Simulation summary

When tetragonal MnFeNi4Cu2N2 [I4/mmm] is calculated with PBEsol (remark: not the ground state), the energy of mixing from MnNi2CuN and FeNi2CuN in the P4/mmm structure is 2.326 meV/atom, the Poisson's ratio (Hill average) is 0.346, the longitudinal speed of sound in a polycrystal is 5.921 km/s, the transverse speed of sound in a polycrystal is 2.872 km/s and the elastic Debye temperature is 442.6 K.